{"compound": "spinel CdIn2Se4", "system": "temperature: 600, bands: hse06, carriers: holes, doping: 19", "method": "strained cells' levels (r²SCAN, without spin-orbit coupling)", "holes' deformation potential [eV]": 1.0}
{"compound": "Pt5S4Se", "space_group": "P4_2/m", "system": "temperature: 600, bands: hse06, carriers: holes, doping: 19", "method": "strained cells' levels (r²SCAN, without spin-orbit coupling)", "holes' deformation potential [eV]": 1.9}
{"compound": "PdSiSe3", "space_group": "C2/m", "method": "strained cells' levels (r²SCAN, without spin-orbit coupling)", "holes' deformation potential [eV]": 1.4}
{"compound": "LiHfZrIr2CuSn2", "space_group": "R3m", "system": "temperature: 600, bands: hse06, carriers: holes, doping: 19", "method": "strained cells' levels (r²SCAN, without spin-orbit coupling)", "holes' deformation potential [eV]": 1.3}
{"compound": "Th3P4-type Sb4Th3", "system": "temperature: 600, bands: hse06, carriers: holes, doping: 19", "method": "strained cells' levels (r²SCAN, without spin-orbit coupling)", "holes' deformation potential [eV]": 2.4}
{"compound": "NaMgBi", "space_group": "P4/nmm", "system": "temperature: 900, bands: hse06, carriers: holes, doping: 19", "method": "strained cells' levels (r²SCAN, without spin-orbit coupling)", "holes' deformation potential [eV]": 3.2}
{"compound": "Au2BaBi4CuLaTh", "space_group": "Cc", "system": "temperature: 300, bands: hse06, carriers: holes, doping: 19", "method": "strained cells' levels (r²SCAN, without spin-orbit coupling)", "holes' deformation potential [eV]": 0.8}
{"compound": "AuAlSiTe4", "space_group": "I-4", "system": "temperature: 600, bands: hse06, carriers: holes, doping: 19", "method": "strained cells' levels (r²SCAN, without spin-orbit coupling)", "holes' deformation potential [eV]": 2.6}
{"compound": "BiTe2Tl", "space_group": "R3m", "system": "temperature: 300, bands: hse06, carriers: holes, doping: 19", "method": "strained cells' levels (r²SCAN, without spin-orbit coupling)", "holes' deformation potential [eV]": 4.2}
{"compound": "GeHfLi2Rh2SiTi", "space_group": "R3m", "system": "temperature: 900, bands: hse06, carriers: holes, doping: 19", "method": "strained cells' levels (r²SCAN, without spin-orbit coupling)", "holes' deformation potential [eV]": 1.7}
{"compound": "C2Si", "space_group": "R-3m", "system": "temperature: 900, bands: hse06, carriers: holes, doping: 19", "method": "strained cells' levels (r²SCAN, without spin-orbit coupling)", "holes' deformation potential [eV]": 3.6}
{"compound": "Cu3Lu3Sb4", "space_group": "I-43d", "system": "temperature: 600, bands: hse06, carriers: holes, doping: 19", "method": "strained cells' levels (r²SCAN, without spin-orbit coupling)", "holes' deformation potential [eV]": 1.0}
{"compound": "As3In5Se3", "space_group": "Pmm2", "method": "strained cells' levels (r²SCAN, without spin-orbit coupling)", "holes' deformation potential [eV]": 1.4}
{"compound": "GePtTe", "space_group": "Pca2_1", "system": "temperature: 600, bands: hse06, carriers: holes, doping: 19", "method": "strained cells' levels (r²SCAN, without spin-orbit coupling)", "holes' deformation potential [eV]": 2.2}
{"compound": "Pt2Se2SiSn", "space_group": "P2_1", "system": "temperature: 900, bands: hse06, carriers: holes, doping: 19", "method": "strained cells' levels (r²SCAN, without spin-orbit coupling)", "holes' deformation potential [eV]": 1.9}
{"compound": "In3S2", "space_group": "C2/m", "system": "temperature: 900, bands: hse06, carriers: holes, doping: 19", "method": "strained cells' levels (r²SCAN, without spin-orbit coupling)", "holes' deformation potential [eV]": 3.1}
{"compound": "Cu2SiTe4Zn", "space_group": "I-4", "system": "temperature: 600, bands: hse06, carriers: holes, doping: 19", "method": "strained cells' levels (r²SCAN, without spin-orbit coupling)", "holes' deformation potential [eV]": 2.2}
{"compound": "BiSbTe3", "space_group": "R3m", "system": "temperature: 600, bands: hse06, carriers: holes, doping: 19", "method": "strained cells' levels (r²SCAN, without spin-orbit coupling)", "holes' deformation potential [eV]": 4.5}
{"compound": "Cu2GeS3TeZn", "space_group": "Cm", "method": "strained cells' levels (r²SCAN, without spin-orbit coupling)", "holes' deformation potential [eV]": 2.1}
{"compound": "Ga2Se5", "space_group": "Pnn2", "system": "temperature: 900, bands: hse06, carriers: holes, doping: 19", "method": "strained cells' levels (r²SCAN, without spin-orbit coupling)", "holes' deformation potential [eV]": 0.7}
{"compound": "CsMoNbTe4", "space_group": "Pbcm", "system": "temperature: 600, bands: hse06, carriers: holes, doping: 19", "method": "strained cells' levels (r²SCAN, without spin-orbit coupling)", "holes' deformation potential [eV]": 1.0}
{"compound": "AuGaSe2", "space_group": "Ibam", "system": "temperature: 600, bands: hse06, carriers: holes, doping: 19", "method": "strained cells' levels (r²SCAN, without spin-orbit coupling)", "holes' deformation potential [eV]": 4.2}
{"compound": "AlGaRb2Sn4", "space_group": "Cc", "system": "temperature: 600, bands: hse06, carriers: holes, doping: 19", "method": "strained cells' levels (r²SCAN, without spin-orbit coupling)", "holes' deformation potential [eV]": 2.8}
{"compound": "Mg2HgS3", "space_group": "Fdd2", "method": "strained cells' levels (r²SCAN, without spin-orbit coupling)", "holes' deformation potential [eV]": 1.3}